{"formula": "MoCoSi", "sg": "F-43m", "xc": "DFT-PBEsol", "bulk modulus B [GPa]": 223}
{"formula": "Bi₃O₄Br", "sg": "P4/mmm", "xc": "DFT-PBEsol", "bulk modulus B [GPa]": 67}
{"formula": "CsH₃Cu₂S₂O₁₀", "sg": "C2/m", "xc": "DFT-r2SCAN", "bulk modulus B [GPa]": 26}
{"formula": "Ti₂NbSb", "sg": "P4/mmm", "xc": "PET-OMat-S (machine-learned potential)", "bulk modulus B [GPa]": 124}
{"formula": "XeN₂O₄F₂", "sg": "P1̄", "xc": "r2SCAN+D3(BJ)", "bulk modulus B [GPa]": 11}
{"formula": "TiCo7", "sg": "P-6m2", "xc": "MACE-MPA-0 (machine-learned potential)", "bulk modulus B [GPa]": 179}
{"formula": "AgCuAuI₂Br₂", "sg": "Aem2", "xc": "PET-OMat-S (machine-learned potential)", "bulk modulus B [GPa]": 14}
{"formula": "AuCrS₂", "sg": "P2/c", "xc": "DFT-r2SCAN", "remark": "not the ground state", "bulk modulus B [GPa]": 88}
{"formula": "Ba₆NiMn", "sg": "P3̄1c", "xc": "PET-OMat-S (machine-learned potential)", "remark": "not the ground state", "bulk modulus B [GPa]": 11}
{"formula": "Ba₄Zr₃O₁₀", "sg": "I4/mmm", "xc": "rigid-ion Morse (force field)", "bulk modulus B [GPa]": 142}
{"formula": "Mn4C3O", "sg": "R-3m", "xc": "MACE-MPA-0 (machine-learned potential)", "bulk modulus B [GPa]": 96}
{"formula": "TaWIrNi₅", "sg": "Amm2", "xc": "PET-OMat-S (machine-learned potential)", "bulk modulus B [GPa]": 248}
{"formula": "K₂AcBiSe₄", "sg": "P2/m", "xc": "PET-MAD-S 1.6 (machine-learned potential)", "bulk modulus B [GPa]": 32}
{"formula": "MnCoAl", "sg": "I4mm", "xc": "DFT-PBEsol", "bulk modulus B [GPa]": 159}
{"formula": "Hg₃ZnTe₄", "sg": "R3m", "xc": "GAM", "bulk modulus B [GPa]": 28}
{"formula": "MoNi₈", "sg": "I4/mmm", "xc": "PET-OMat-S (machine-learned potential)", "bulk modulus B [GPa]": 210}
{"formula": "TaAsS", "sg": "Immm", "xc": "PET-MAD-S 1.6 (machine-learned potential)", "bulk modulus B [GPa]": 126}
{"formula": "LiNbRuGe", "sg": "F4̄3m", "case": "lattice parameters set to LiNbRuSi values", "xc": "DFT-r2SCAN", "bulk modulus B [GPa]": 208}
{"formula": "Ti2Sn2S7Se", "sg": "P3m1", "xc": "PET-OMAD-S+D3(BJ) (machine-learned potential)", "bulk modulus B [GPa]": 49}
{"formula": "AlB6P7", "sg": "R3", "xc": "PET-OMat-S (machine-learned potential)", "bulk modulus B [GPa]": 134}
{"formula": "Pt2GaSn", "sg": "Fdd2", "xc": "DFT-r2SCAN", "bulk modulus B [GPa]": 139}
{"formula": "Pb₂MgSnS₄", "sg": "R3̄m", "xc": "DFT-PBEsol", "bulk modulus B [GPa]": 64}
{"formula": "Be₂Zn₂STe₃", "sg": "R3m", "xc": "GAM", "bulk modulus B [GPa]": 46}
{"formula": "Ru₂CuNiAl₄", "sg": "P4mm", "xc": "DFT-PBEsol", "bulk modulus B [GPa]": 179}
{"formula": "Mg₅AgIn", "sg": "P4/mmm", "xc": "GAM", "bulk modulus B [GPa]": 41}
{"formula": "Ag₂CdSnSe₂Te₂", "sg": "C2", "xc": "DFT-PBEsol", "bulk modulus B [GPa]": 48}
{"formula": "MgPd₅Cd₂", "sg": "I4/mmm", "case": "lattice parameters set to MgPd₅Zn₂ values", "xc": "DFT-PBEsol", "bulk modulus B [GPa]": 228}
{"formula": "Sc3NiZn2", "sg": "P4/mmm", "xc": "PET-OMat-S (machine-learned potential)", "bulk modulus B [GPa]": 80}
{"formula": "WTaS₄", "sg": "P6̄m2", "xc": "r2SCAN+D3(BJ)", "bulk modulus B [GPa]": 61}
{"formula": "NaNi₂Ga", "sg": "P6₃/mmc", "xc": "SevenNet-l3i5 (machine-learned potential)", "bulk modulus B [GPa]": 49}
{"formula": "Fe2PdMn6", "sg": "C2/m", "xc": "SevenNet-0 (machine-learned potential)", "remark": "not the ground state", "bulk modulus B [GPa]": 195}
{"formula": "IrPb", "sg": "Cmcm", "xc": "DFT-r2SCAN", "bulk modulus B [GPa]": 144}